Calculated properties

crystal, system, method, remark, "core-level C 1s binding-energy shift (relative to C bonded to H, N and 2 C in gaseous SiH3(NiPr2)) [eV]"
amorphous SiO2 with 4.1 OH per nm², "C atom (in C6H16NSi; bonded to H, N and 2 C; one of 2 alike) of reacted SiH3(NiPr2) (split into C6H16NSi (on O) and H (on Si)), coverage 0.69 per nm²", PBEsol ΔSCF on r2SCAN+rVV10 geometries, "not checked against measurements; one small patch, and a learned potential made the glass; the surface is metastable, as it has a lower form; other products may be lower", 0.08